## (110)-oriented FeSc$_2$Mg surface [P4/mmm], slab thickness = 8.8 Å
HSEsol results
DOS near E$_F$ (about ±0.2 eV): 0.616 states/eV per atom

## Ga$_6$TeSe$_2$S$_3$ [P3m1], Hg on the Ga site (site 3 of 6), 1 in every 18 substituted
HSE06+D3(BJ) results
calculated E$_{gap}$ (HOMO-LUMO): 0.000 eV

## MgCrO3 [R-3], (10-11) surface, 8.2 Å film
DFT (LDA) results
maximum spin magnetic moment on a single atom: 2.366 μ_B

## PbAuNaSe$_2$ [P$\bar{1}$], Tl on the Pb site, 1 in every 6 substituted
DFT (r2SCAN) results
unit-cell edge length a: 4.900 Å
lattice constant b: 7.306 Å
lattice constant c: 7.854 Å
⟨d$_{NN}$⟩ (dopant site, 6-fold coordination): 3.208 Å
change in average atomic volume: -0.236 %

## Nb$_2$HfSi$_2$ [P4/mbm]
PET-OMat-S (machine-learned potential) results
enthalpy of formation: -0.73 eV atom⁻¹

## 2H-WTe$_2$, Na on the W site, 1 in every 8 substituted
hybrid DFT (HSE06) results
remark: doubtful: it includes the strain energy of another functional's geometry
energy of substitution: 2.43 eV

## AlGa$_2$PAs$_2$ [C2], Pb on the Ga site (next to 3 As and 1 P), 1 in every 12 substituted
vdW-DF2 results
calculated largest eigenvalue gap in the neighborhood of the Fermi level: 0.548 eV
calculated E$_{gap}$ (HOMO-LUMO): 0.000 eV

## Mg$_2$Si$_3$O$_8$ [C2/m]
HISS results
conduction-band effective mass: 0.43 m₀

## TiNiCuZn [F-43m], Sc substituting for Ti, 1 in 8
DFT (PBEsol) results
DOS near E$_F$ (about ±0.4 eV): 0.695 states/eV per atom

## YZrGe [P4/nmm]
DFT (PBEsol) results
enthalpy of formation: -0.78 eV atom⁻¹

## RhIr$_2$Cr [I$\bar{4}$m2], neutral vacant Rh site, relative to the pure elements, supercell of 32 atoms
r2SCAN+rVV10 results
remark: doubtful: it includes the strain energy of another functional's geometry
formation energy: 2.73 eV

## (110)-oriented PdRuLa$_2$ surface [Fm$\bar{3}$m], slab thickness = 5.0 Å
r2SCAN+SOC results
workfunction: 2.64 eV

## La6IrO12 [R-3], neutral O vacancy (next to 1 Ir), 38-atom cell
r2SCAN+D3(BJ) results
M$_{tot}$ per cell: 4 μ_B
maximum spin magnetic moment on a single atom: 1.015 μ_B

## TiGe [Cmcm], (001) surface, 16.5 Å film
GAM results
DOS near E$_F$ (about ±0.2 eV): 0.554 states/eV per atom

## WV$_2$ZrC$_2$ [Pmma]
DFT (r2SCAN) results
unit-cell edge length a: 4.512 Å
lattice constant b: 4.488 Å
lattice constant c: 7.304 Å
theoretical density: 9.005 g/cm³
mean distance to the closest neighbouring atom: 2.066 Å
average distance from C to its 6 nearest neighbors: 2.200 Å

## (100)-oriented In$_3$Ni surface [P4$_2$/mnm], slab thickness = 16.9 Å
hybrid DFT (HSE06) results
workfunction: 4.21 eV

## Ga$_4$Ag$_8$Sr [P$\bar{1}$], Li on the Ag site (10-fold site), 1 in every 16 substituted
r2SCAN+D4 results
DOS near E$_F$ (about ±0.4 eV): 0.288 states/eV per atom

## Cd$_5$S$_3$Se$_2$ [C2], neutral vacant S site (site 2 of 2), relative to the pure elements, supercell of 30 atoms
hybrid DFT (HSE06) results
formation energy: 3.03 eV

## Sn3GeTe4 [Amm2]
mBEEF results
DOS near E$_F$ (about ±0.4 eV): 0.260 states/eV per atom

## (110)-oriented CuPt$_5$ surface [C2/m], slab thickness = 10.7 Å
HSEsol results
remark: doubtful: it includes the strain energy of another functional's geometry
surface energy: 2.15 J m⁻²

## (110)-oriented NiInSb surface [F$\bar{4}$3m], slab thickness = 8.7 Å
SG4 results
DOS near E$_F$ (about ±0.2 eV): 0.360 states/eV per atom

## VNb$_2$Ta$_3$N$_3$ [Cm]
MACE-MPA-0 (machine-learned potential) results
bulk modulus: 274 GPa

## Sc$_4$SbTe$_4$ [C2/m]
r2SCAN+SOC results
remark: doubtful: it includes the strain energy of another functional's geometry
enthalpy of formation: -1.38 eV atom⁻¹

## Ag$_2$Rh$_2$La$_3$Ge$_4$ [Immm], Pt on the Ag site, 1 in every 6 substituted
HISS results
DOS near E$_F$ (about ±0.4 eV): 0.404 states/eV per atom

## ZrHf$_4$S$_5$Se$_5$ [P3m1]
HSE06+D3(BJ) results
calculated largest eigenvalue gap in the neighborhood of the Fermi level: 0.958 eV
calculated E$_{gap}$ (HOMO-LUMO): 0.958 eV

## BaAg2Al2 [P4/nmm]
OFR2 results
DOS near E$_F$ (about ±0.4 eV): 0.607 states/eV per atom

## PbZnYb, film with its surfaces parallel to the (10$\bar{1}$0) planes, thickness ≈ 8 Å, Cd substituted for the outermost Zn
DFT (r2SCAN) results
remark: doubtful
DOS near E$_F$ (about ±0.2 eV): 0.554 states/eV per atom

## InZr$_3$ [P6$_3$/mmc], Tl on the In site (site 2 of 2), 1 in every 8 substituted
DFT (PBEsol) results
DOS near E$_F$ (about ±0.4 eV): 0.929 states/eV per atom

## Ti7NbN8 [R-3m], H substituting for N (site 2 of 4), 4.17% H
r2SCAN+D3(BJ) results
DOS near E$_F$ (about ±0.4 eV): 0.398 states/eV per atom

## γ-InSe [R3m], Pt substituting for Se (site 2 of 2), 1 in 14
DFT (LDA) results
calculated largest eigenvalue gap in the neighborhood of the Fermi level: 0.633 eV
calculated E$_{gap}$ (HOMO-LUMO): 0.633 eV
observed: undoped InSe (γ, R3m): band gap = 1.25 eV (single crystal, 298 K, PL peak energy, exfoliated multilayer flake about 20 nm thick, photoluminescence)

## double perovskite TaAlSr$_2$O$_6$, S on the O site, x_S = 8.33%
AM05 results
calculated largest eigenvalue gap in the neighborhood of the Fermi level: 2.524 eV
calculated E$_{gap}$ (HOMO-LUMO): 2.524 eV

## 1T-TiSe$_2$, vanadium on the Ti site, 1 in every 9 substituted
r2SCAN+D3(BJ) results
unit-cell edge length a: 3.521 Å
lattice constant c: 6.030 Å
⟨d$_{NN}$⟩ (dopant site, 6-fold coordination): 2.528 Å
change in average atomic volume: -1.000 %